DFT results

crystal  space group  case  functional  remark  result
hydroxylated monoclinic HfO2(-111), with 2.3 terminal OH and 2.3 bridging OH per nm²  -  reaction O-TiCl3* + H2O → O-TiCl2(OH)* + HCl (co-reactant's ligand exchange; following O-H* + TiCl4 → O-TiCl3* + HCl; the grafted Ti is bonded to two O of the surface), 1.31 nm² cell  HSE06-D3(BJ)//r²SCAN+rVV10  -  theoretical pre-reaction bandgap of the thin slab with surface states included 4.67 eV; highest occupied level of the slab relative to the vacuum level before the reaction -8.53 eV; slab ε_LUMO referenced to the vacuum level (before reaction) -3.86 eV; theoretical band gap of the thin slab after the reaction step (surface states included, any gas-phase product removed) 5.24 eV; E_HOMO (slab, vs. vacuum, after reaction, any gas product removed) -7.85 eV; slab LUMO energy relative to vacuum after the reaction step (any gaseous product removed) -2.61 eV
Al(CH₃)₂I* on Al-terminated D0₂₃ (tI16) ZrAl₃(110)  -  -  rev-vdW-DF2  some starts fell apart, so it may be short-lived  shortest bond from adsorbate Al to surface Al 2.67 angstrom; closest Al(ads)–Zr(surf) contact 2.93 angstrom; closest C(ads)–Al(surf) contact 2.15 angstrom; closest I(ads)–Al(surf) contact 2.80 angstrom; longest Al-C bond length in the adsorbate 2.27 angstrom; intramolecular Al–I bond length of the adsorbed species 2.84 angstrom
an extra Sn atom in amorphous silicon oxycarbide with 9% C and no H  -  mean over cells' lowest sites  PBEsol on r²SCAN geometries  not checked against measurements; the glass is a bond-switching model  (+2/0) level relative to the valence band maximum 1.85 eV
amorphous In-Zn oxide (In:Zn = 1:2)  -  Zn atom (bonded to 4 O; 3.83 Å from the defect) at interstitial H (charge -1; as a hydroxyl; nearest metals Zn at 2.4 Å, Zn at 2.5 Å, Zn at 2.5 Å, Zn at 2.5 Å and In at 3.1 Å)  HSE06 on r²SCAN geometries  such values missed their lab check; a learned potential made the glass; it may ionize in a larger cell; metals trap two of the electrons, and in HSE06 such forms are almost never as stable as charge +1; includes a lasting rearrangement of the glass; the sign means little, as η is near 1  nuclear quadrupole coupling constant C_Q of ⁶⁷Zn 42.3 MHz
cation-deficient wurtzite AlN with 2.08% of cation sites vacant to compensate Hf on 6.25% of cation sites  -  (0001) film, biaxial strain ε = +3%, one Al₄₄Hf₃N₄₈ quasirandom cell, lowest-lying unconstrained +P to −P path found, 48 f.u.  LDA  not checked against measurements  ferroelectric switching energy barrier 65.7 meV per formula unit
α-cristobalite SiO2(101) with 4.9 single silanols per nm²  -  band of the Mg-O stretch of OH2 bonded to Mg (one mode per cell) at the reacting site before the step Mg-O-H* + Hf(NMe2)4 → Mg-O-Hf(NMe2)3* + HNMe2 (earlier: MgCp2 binds at O-H and loses Cp as CpH, then H2O replaces the grafted group's Cp with OH, releasing CpH), 1.6 nm² cell  rev-vdW-DF2  such values missed their lab check in r2SCAN+rVV10; other bonds also changed, which the equation doesn't show; less sure, as it couples to atoms that were held  harmonic normal-mode frequency 427 cm⁻¹
OH-terminated anatase TiO₂(001) (4.7 terminal OH nm⁻²)  -  surface Ti atom (bonded to 5 O, and to N of the adsorbate; 1.6 Å below the adsorbate-free surface's top heavy atom; one of 2 alike) beside intact adsorbed N2H4, at a coverage of 0.78/nm²  PBEsol ΔSCF on r²SCAN+rVV10 geometries  the real surface's full reconstruction is left out; less sure for a transition metal in a compound  ΔEB(Ti 2p3/2) relative to the substrate line -0.07 eV
Si₀.₅Ge₀.₅(100) (2×1) reconstruction with one F on each atom of the dimers  -  etch step (*Ge)2(*GeF)SiF + F(g) → (*Ge)(*GeF)SiF2 + *Ge• (F• breaking the Si-Ge back bond, from the Si side), initial Si site coordination: 1 F at 1.59 Å + 3 Ge at 2.38/2.39/2.46 Å, A_cell = 1.22 nm²  HSE06-D3(BJ)//r²SCAN+rVV10  not checked against measurements; its electronic state is in doubt; one random arrangement of the alloy  reaction energy referenced to the separated reactants -3.56 eV
MoF₅* + H* -> MoF₄* + HF* step on the Si-terminated Mo₅Si₃(110) slab  -  -  r²SCAN+rVV10//rev-vdW-DF2  this method puts whole depositions too far uphill  ΔE of reaction with adsorbates at infinite separation 1.58 eV
a free-standing (001) film of 6 cation layers cut from polar orthorhombic (Pca21) Hf0.5Zr0.5O2  -  polar axis c, Hf and Zr in alternate planes, 1×2 cell, with 2 × (OH⁻ added on the positive face and H⁺ added on the negative face), doped with 1 Zn for Hf and 1 O vacancy per 53 Å² cell, dopants in the outermost cation layer at the polarization's negative face  LDA on r²SCAN+rVV10 geometries  the same calculation in r2SCAN+rVV10 missed its lab check; includes a lasting rearrangement of the host; the doped film is only metastable with the dopants in the middle; includes a rearrangement of a face with the dopants in the middle  E_seg (vs. film center, < 0 favorable) -1.607 eV per Zn
unsupported monoclinic θ-Al₂O₃(001) film (C2/m, 6 cation layers)  -  indexed using lattice parameters 11.8, 2.9 and 5.6 Å, applied biaxial strain of -2%, nothing adsorbed  r²SCAN+rVV10  not checked against measurements; the k-mesh can miss a band edge  average bulk-based EA of the two surfaces 4.55 eV
Co(0001) (clean surface)  -  Zr atom (bonded to 4 Cl, and to 3 Co of the surface) of intact adsorbed ZrCl4, at a coverage of 1.19/nm²  r²SCAN+rVV10  -  shortest Zr–Cl bond length 2.49 angstrom; maximum Zr–Cl bond length 2.61 angstrom; shortest Zr–Co_surf bond distance 2.28 angstrom; d_max(Zr–Co) to the surface 3.14 angstrom; z − z(top heavy atom of the adsorbate-free surface) 2.1 angstrom
amorphous InGaZnO_x (In/Ga/Zn molar ratio 2/1/2)  -  O atom (bonded to 2 Ga and 1 Zn; 3.36 Å from the defect) at two interstitial H from a split H2 (charge 0; as one H on metal and a hydroxyl; the metals nearest to either H are In at 1.9 Å, Zn at 2.4 Å, Zn at 2.4 Å, Zn at 2.5 Å and Zn at 2.5 Å)  r²SCAN  not checked against measurements; a learned potential made the glass; with the core hole its sign may differ  O 1s binding energy shift in the initial-state approximation, relative to the O mean in the pristine film -0.11 eV; initial-state O 1s core-level binding energy shift relative to the same atom in the defect-free structure -0.02 eV
wurtzite AlN  P63mc  O on N's site next to interstitial H, net spin 0 μB at charge +2 and 1 μB at charge +1, in a metastable form at charge +2  HSE06 + one-dimensional multiphonon theory  one charge is never the lowest (negative U); the pair isn't bound at some charges; the carrier changes its orbital on the way; one vibration describes it poorly; from an extrapolated curve; near or past the s-wave limit, so it only shows fast capture; such values missed their lab check badly, and real capture can be far faster  electron-capture cross section of the +2 charge state at room temperature, direct multiphonon process 1.3e-13 cm²; electron-capture cross section of the +2 charge state at 150 K, direct multiphonon process 2.6e-13 cm²; electron-capture cross section of the +2 charge state at 450 K, direct multiphonon process 8.5e-14 cm²; direct multiphonon electron capture coefficient at room temperature for the defect in charge state +2 2.7e-06 cm³/s; activation energy of the electron capture cross-section near 300 K, charge state +2 -0.03 eV
amorphous InGaZnO_x (In/Ga/Zn molar ratio 10/1/1)  -  In atom (bonded to 5 O; 2.47 Å from the defect) at interstitial H (charge -1; as a hydroxyl; nearest metals In at 2.3 Å, Zn at 2.4 Å, In at 2.5 Å, In at 2.7 Å and In at 2.9 Å)  r²SCAN  such values missed their lab check, which had only other elements; a learned potential made the glass; it may ionize in a larger cell; metals trap two of the electrons, and in HSE06 such forms are almost never as stable as charge +1; includes a lasting rearrangement of the glass  ¹¹⁵In quadrupolar coupling constant C_Q -68 MHz; ηQ 0.42
amorphous In-Ga-Zn oxide (In:Ga:Zn = 3:1:1)  -  O atom (bonded to 1 In and 3 Ga; 3.55 Å from the defect) at an O vacancy holding two H (charge +2; as one H on metal and a hydroxyl; the missing O was bonded to 2 In and 1 Ga; nearest metals Ga at 1.7 Å, In at 2.3 Å, In at 2.9 Å, In at 3.3 Å and Zn at 3.4 Å)  r²SCAN  such values missed their lab check; a learned potential made the glass; includes a lasting rearrangement of the glass  NQCC C_Q for ¹⁷O -2.78 MHz; ηQ 0.54